DFT results

compound, symmetry, system, method, remark, result
monoclinic hafnium(IV) oxide, P21/c, "W interstitial defect, most stable configuration of each charge state", r²SCAN, the supercell may bias an open shell's anisotropy; not checked against measurements, "gradient of formation energy against tensile biaxial strain, (001) plane, charge +1, p-type limit (EF at VBM) -93 meV/%; linear coefficient of E_f(ε) for uniaxial stress in the [100] direction, ε > 0 in tension, charge state +1, εF at the VBM -84 meV/%"
α-cristobalite SiO2(101) slab with single (Q3) silanols at a coverage of 4.9 nm⁻², -, "C atom (bonded to H, 2 C and Y; one of 12 alike) of intact adsorbed Y(MeCp)3, surface coverage 0.61 nm⁻²", PBEsol ΔSCF on r²SCAN+rVV10 geometries, not checked against measurements, "core-level C 1s binding-energy shift (relative to C bonded to H, 2 C and Y in gaseous Y(MeCp)3, a mean over 12 such atoms) -0.45 eV"
Ir (iridium), Fm-3m, "[1-10] step on the (110) surface, obtained from the unreconstructed stepped (5 5 -1) surface with single-layer steps and 9.6 Å terraces", RPBE on rescaled PBEsol geometries, "rough, as it depends on the slab's thickness; such dipoles came out smaller than the few measured ones", step dipole moment per repeat unit (positive when it reduces the work function) -0.060 D
HCHO* → HCO* + H* on Ru(0001) already carrying 9.8 × 10¹⁴ CO/cm², -, lateral cell area: 1.02 nm², harmonic transition-state theory on r²SCAN+rVV10//rev-vdW-DF2, the same calculation in rev-vdW-DF2 missed its lab check on clean surfaces' barriers, "base-10 logarithm of the forward reaction rate constant in s⁻¹ at 200 °C 10.0; base-10 logarithm of the forward reaction rate constant in s⁻¹ at 300 °C 10.4; base-10 logarithm of the forward reaction rate constant in s⁻¹ at 400 °C 10.7; 300 °C reverse rate constant per site at unit coverages, log10(k/s⁻¹) 6.4"
"Zn2SnO4 (P4122), with 12.5% of Zn replaced by Ge (3.1 × 10^21 cm^-3)", -, "charge-neutral periodic doping, site bonded to 4 oxygen atoms, cell fixed to the undoped r2SCAN lattice, dopant site symmetry 2, no spin-orbit interaction", r²SCAN, "not checked against measurements; another form is close in energy, and other methods may prefer it; the conduction band edge is ill-defined", change in energy on doping of the lowest level arising from the conduction band edge splitting -1.226 eV; unfolding weight of the lowest-energy CBM sublevel 59 %; doping-induced energy shift of the second level from the bottom of the split CB edge manifold 1.072 eV; spectral weight of the second-lowest level formed by splitting of the conduction band edge Ec 37 %
wurtzite aluminium nitride, P63mc, "Zr substitutional on Al, charge 0, spin 1/2, about Cs symmetry, nucleus: Al with 4 N at 1.87 to 1.92 Å, 3.01 Å from the atom with the most spin", DD-PBE0 on HSE06 geometries, -, aluminum-27 nuclear quadrupole coupling eQV_zz/h -2.64 MHz; ∫(ρ↑ − ρ↓) dV over the atom's Voronoi cell 0.013 electrons
(-111)-oriented monoclinic ZrO2 with a bare surface, -, "band of the umbrella of CH3 bonded to Si (3 modes per cell) at the reacting site after the step SiMe3(NMe2) → SiMe3* + NMe2*, A_cell = 1.3 nm²", GGA-PBEsol, such values missed their lab check in r2SCAN+rVV10; the product may have lower forms, intensity-weighted band centre (harmonic) 1203 cm⁻¹
the reaction Mo((CH3)3CN)2(N(CH3)2)2* → Mo(CH3C(CH2)(CH3)N)((CH3)3CN)(N(CH3)2)2* + H* on Si-terminated tetragonal MoSi2(112) precovered with 3.6 I per nm², -, 1.65 nm² cell, harmonic transition-state theory on RPBE//rev-vdW-DF2, "the barrier may be too high, as the path starts above the reactants' lowest state; any barrier to entering the layer is left out; may be too fast, as any rise to the separated fragments isn't counted", "log₁₀ of the reaction probability per gas-surface collision at 300 °C, without blocking by the layer -45.9"
La_Zr–V_O complex at the 180° (100) domain wall in orthorhombic Pca2_1 ZrO2, -, "tetragonal distortion reversed and polar layers not offset, charge +1, defect at fractional (0, 0, 0) and (-0.25, -0.25, 0.25) of the non-polar parent cell, 3-coordinate O site, areal density one defect per 51 Å² of wall", LDA on r²SCAN+rVV10 geometries, "not checked against measurements; a lower state, in which the wall leaves or distant rows reverse, isn't counted; the wall slides freely from some places; the wall is held partway through a step, so it depends on the defects' spacing; uncorrected for its images' field, which can attract the wall", "defect binding energy at the domain wall, where positive values favour binding 0.927 eV"
cubic diamond (carbon), -, "divacancy (Va_C–Va_C), charge -1, spin 1/2, about Cs symmetry, nucleus: C with 4 C at 1.54 to 1.55 Å, 2.46 Å from the atom with the most spin, mean of 2 alike", r²SCAN on HSE06 geometries, may be spin-contaminated, ∫(ρ↑ − ρ↓) dV over the atom's Voronoi cell 0.027 electrons